Formula  Symmetry  System  Theory  Result
Ga6AlBN4As4  P1  -1.5% biaxial strain in the (001) plane  r²SCAN  strain energy per atom 5.228 meV/atom; average in-plane stress (tensile positive) -3.615 GPa
La₂As  I4/mmm  -  MACE-MPA-0 (machine-learned potential)  shear modulus (VRH average) 32.13 GPa; aggregate Young's modulus Y (VRH) 81.12 GPa; second-order elastic constant C11 93.71 GPa; second-order elastic constant C12 40.90 GPa; second-order elastic constant C13 37.64 GPa; second-order elastic constant C33 92.17 GPa
Cd4OS3  Pmn21  -  LAK  hole conductivity effective mass (directional harmonic mean) 0.470 m0
K₃SeO₄F  I4/mcm  strained +1.5% in shear between [100] and [001]  r²SCAN  effective mass of electrons 0.67 m0